DFT results

formula & system & functional & remark & stable charge state q at EF = EV (amorphous InGaZn4O7) [e] & thermodynamically stable charge state for EF at the a-InGaZn4O7 CBM [e] \\
\hline
N on O's site near the interface of amorphous HfO2 on amorphous InGaZn4O7 & 4.0 Å into the amorphous InGaZn4O7 from interface 2, at a site bonded to 1 Ga + 2 Zn & r2SCAN & one site in one model; shallow levels aren't counted; includes a wider rearrangement of the stack; a more oxidized form may be more stable & 5 & -1 \\
O interstitial near the amorphous Al2O3/amorphous InGaZn4O7 interface & 0.7 Å into the amorphous Al2O3 from interface 1, bonded to 1 Al + 3 Zn at charge +1, bonded to 1 Al + 1 Ga + 1 Zn at charge -2 & HSE06 & one site in one model; shallow levels aren't counted; the defect moves or rebonds away from this site; its depth differs with its charge & 1 & -2 \\